MACE-MPA-0+D3(BJ) (machine-learned potential) predicts that tetragonal Pb₂HfSnO₆ (space group I4mm, tetragonal) (remark: without LO-TO splitting) has a maximum zone-center phonon frequency (no LO-TO splitting) of 763 cm^-1.
GGA-PBEsol predicts that a 2D sheet of HSnPO₃ has an ionization potential (IP) of 6.07 eV.